Computed values

Task: estimate the PBE+D4 result for In2AlP2As [P3m1].
Answer: mean atomic volume 24.7 Å³ per atom